| crystal | case | functional | remark | result |
|---|---|---|---|---|
| Mo_Zr point defect in suspended monolayer 1T-ZrSe2 | - | rev-vdW-DF2 | such values missed their lab check | (2+/+) level relative to the valence band maximum -0.41 eV; (2+/+) level's depth below the conduction band minimum 0.86 eV; vacuum-referenced (+2/+1) charge transition level -6.17 eV; acceptor ionization energy (0/-) 0.17 eV; (0/-) level's depth below the conduction band minimum 0.29 eV; vacuum-referenced (0/-1) charge transition level -5.59 eV |
| low-density non-crystalline InGaZnO4 (mass density 4.75 g/cm³) | Ga atom (bonded to 4 O; 2.37 Å from the defect) at interstitial H (charge -1; as a hydroxyl; nearest metals Ga at 2.4 Å, Zn at 2.7 Å, In at 2.7 Å, In at 2.9 Å and Ga at 2.9 Å) | DFT-r2SCAN | such values missed their lab check; a learned potential made the glass; it may ionize in a larger cell; metals trap two of the electrons, and in HSE06 such forms are almost never as stable as charge +1 | ⁷¹Ga C_Q -13.1 MHz; EFG asymmetry parameter η 0.44 |